Calculated properties

Within DFT-PBE, Pt3In3BC (space group Amm2) is found to have an atomic volume of 21 Å³ per atom. AgPt (space group P-6m2) (+1.5% uniaxial strain along [0001]) was studied in DFT-PBEsol, where its DOS within ~0.2 eV of EF equals 0.388 states/eV per atom, its average Fermi velocity equals 8.819 10⁵ m/s, its E_strained − E_unstrained equals 2.131 meV atom⁻¹ and its uniaxial normal stress (compression negative) equals 3.394 GPa. Within DFT-PBEsol, AlTaTiC (space group P-6m2) is found to have an atomic volume of 14 Å³ per atom. Within DFT (LDA), RbCuF3 (space group Pm-3m) is found to have a D_calc of 5.392 g/cm3, a nearest-neighbor distance averaged over all atoms of 2.159 Å, a unit-cell edge length a of 3.988 Å and a mean distance d_avg of the 6 nearest atoms from the Cu site of 1.994 Å.